Calculated properties

Within transition-state theory on r²SCAN+rVV10 (no better than guessing on published processes), the initial uptake of HfCl4 with no inhibitor on bare Cu(111) surface against a hydroxylated ZrO2(-111) surface of the monoclinic phase, with 4.5 bridging OH per nm² (precursor partial pressure 10 Pa) (remark: this method missed its lab check on sticking probabilities; first steps on ideal surfaces, not a film's selectivity; the limits are for a further step that takes 1 s or no time; this approach missed its lab check on selectivity; uptake on ZrO2 may be too high) is found to have a lower limit of log_10[R_uptake(Cu(111))/R_uptake(ZrO2)] at 150 °C of -3.0, a lower limit of log_10[R_uptake(Cu(111))/R_uptake(ZrO2)] at 250 °C of -5.5, a lower limit of log_10[R_uptake(Cu(111))/R_uptake(ZrO2)] at 350 °C of -7.2, an upper bound of log_10(r_Cu(111)/r_ZrO2), r = uptake rate, at 150 °C of 0.0, an upper bound of log_10(r_Cu(111)/r_ZrO2), r = uptake rate, at 250 °C of 0.0 and an upper bound of log_10(r_Cu(111)/r_ZrO2), r = uptake rate, at 350 °C of 0.0.